Computed values

Compound, Symmetry, Case, Theory, Remark, Result, measured
3C-SiC, F-43m, -, GGA-PBE, -, energy relative to the P3m1 structure -0.32 meV/atom, -
AlGaNSb, Pmc21, -, PET-OMat-S (machine-learned potential), -, lowest optical phonon at the zone centre (negative if imaginary) 40.12 cm⁻¹, -
LiNa5S6, Amm2, -, GGA-PBEsol, -, volume 21.0 Å³/atom, -
Ga3InN4, P-4m2, -1.2% biaxial strain in the (001) plane, GFN1-xTB (tight binding), without LO-TO splitting, top optical phonon 496 cm-1, -
NaLiBi2O6, R3, -, GGA-PBEsol, -, mean electron mass 0.53 m_e, -
TaNiSi, F-43m, -, MACE-MPA-0 (machine-learned potential), without LO-TO splitting, top optical phonon 308 cm-1, -
cotunnite hafnium(IV) oxide, Pnma, -1% biaxial strain in the (010) plane, GGA-PBE, -, static permittivity 26.6, HfO2 (phase not stated): static permittivity 25 (gate dielectric)
Al2AsP, R3m, -1% biaxial strain in the (0001) plane, PET-MAD-S 1.6 (machine-learned potential), -, "energy relative to the unstrained cell 2.326 meV/atom; mean in-plane stress, positive in tension -1.734 GPa", -